First-principles data

GaAl₂P₂As (I4̄m2)
functional: DFT (LDA)
second-order elastic constant C13: 64.30 GPa
second-order elastic constant C33: 128.3 GPa
second-order elastic constant C44: 59.56 GPa
Poisson's ratio (Voigt–Reuss–Hill average): 0.270
empirically estimated Vickers hardness: 7.044 GPa

(100)-oriented Sr₂Ti₂As₂OF₂ surface (I4/mmm), t_film = 8.0 Å
functional: DFT-PBEsol
electron affinity χ: 2.63 eV

Na₆CrFeSi₂C₂O₁₄ (Pm)
functional: DFT-r2SCAN
remark: not the ground state
transverse acoustic velocity v_T in polycrystalline form: 3.095 km s⁻¹
elastic Debye temperature θ_D: 458.6 K

(100)-oriented SrMnSb₂ surface (P4/nmm), t_film = 6.5 Å
functional: DFT-HSE06
remark: not the ground state; doubtful
vacuum work function: 3.54 eV

SrPd4Bi2 (I4/mcm), neutral H interstitial, 28-atom cell, from the pure elements
functional: AM05
remark: doubtful: it includes the strain energy of another functional's geometry
formation energy E_f: 0.23 eV

ordered In₀.₂Ga₀.₈As₀.₈Sb₀.₂ (Cm)
functional: DFT-r2SCAN
hole effective mass (harmonic mean over directions): 0.073 m0

(112̄0)-oriented SrZnGa surface (P6₃/mmc), t_film = 9.1 Å
functional: r²SCAN+SOC
remark: doubtful
DOS within ~0.2 eV of E_F: 0.895 states/eV per atom

HfSnS₃Te (P3m1), arsenic replacing sulfur (site 2 of 3), 1-in-12 replacement
functional: BEEF-vdW
DOS within ~0.4 eV of E_F: 0.322 states/eV per atom

Sn2GeSi3N8 (C2/m), In substituting for Si (6-fold site), 1 in 6
functional: DFT-PBEsol
energy of substitution: 3.80 eV

TiMoCu (P4/nmm), hafnium replacing titanium, 1-in-8 replacement
functional: HSE12
DOS within ~0.4 eV of E_F: 0.356 states/eV per atom

CaSb2 (Fddd), As substituting for Sb (next to 4 Ca and 8 Sb), 1 in 16
functional: DFT-HSE06
remark: doubtful: the cells may differ in a second way, such as a distortion that only some of them made, so their differences needn't come from the stated change
energy of substitution: -0.13 eV

ZrCuGaSe3 (Cmcm)
functional: PET-OMAD-S (machine-learned potential)
V/N: 20.8 Å3/atom

(112̄0)-oriented UBi₂O₆ surface (P3̄m1), t_film = 7.7 Å
functional: DFT-r2SCAN
VBM depth below vacuum: 5.61 eV

Sc5IrPt4 (P4/mmm)
functional: vdW-DF-cx
DOS within ~0.2 eV of E_F: 0.565 states/eV per atom

molybdenum diphosphide (MoP₂) (Cmc2₁), antimony replacing phosphorus (4-fold site), 1-in-24 replacement
functional: DFT-PBEsol
DOS within ~0.4 eV of E_F: 0.184 states/eV per atom

ordered Mg₀.₄Cd₀.₆S₀.₄Se₀.₆ (Cm)
functional: DFT-HSE06
theoretical max. energy gap near E_F: 2.137 eV
theoretical ε(lowest unoccupied) − ε(highest occupied): 2.137 eV

(110)-oriented TaNbMoCr surface (F4̄3m), t_film = 4.4 Å
functional: DFT-r2SCAN
DOS within ~0.2 eV of E_F: 1.409 states/eV per atom

MgIr₂Zn₆, slab model of the (112̄0) surface, thickness ≈ 7 Å, indexed as {10-10} in the underlying hexagonal cell, In substituted for the outermost Zn
functional: DFT-PBEsol
theoretical bandgap: 0.00 eV

Ba3In2O5Se (P4/mmm), neutral Cu interstitial, 33-atom cell, from the pure elements
functional: DFT-PBEsol
formation energy E_f: 1.83 eV

ScFeAl (Amm2), neutral iron vacancy (site 2 of 3), 36-atom supercell
functional: DFT-PBEsol
DOS within ~0.4 eV of E_F: 0.792 states/eV per atom
near-E_F spin polarization: -10.67 %
total spin moment per cell: 12.09 μB
largest on-site spin moment: 1.764 μB

Nb₁₄VSn (P4/mmm), zirconium replacing niobium (site 3 of 5), 1-in-28 replacement
functional: PET-OMAD-S (machine-learned potential)
energy of substitution: 0.15 eV

(110)-oriented Ta₃Si surface (I4̄), t_film = 14.4 Å
functional: DFT-HSE06
theoretical bandgap: 0.00 eV
observed: bulk Ta3Si (A15, Pm-3n): band gap = 0 eV (a metal, no gap)

Ga₂Al₂BN₅ (Imm2), silicon replacing nitrogen (site 1 of 5), doped with 10% silicon
functional: DFT-HSE06
theoretical ε(lowest unoccupied) − ε(highest occupied): 0.000 eV

(110)-oriented Ba₂CuZn surface (Amm2), t_film = 9.8 Å
functional: DFT (LDA)
DOS within ~0.2 eV of E_F: 0.760 states/eV per atom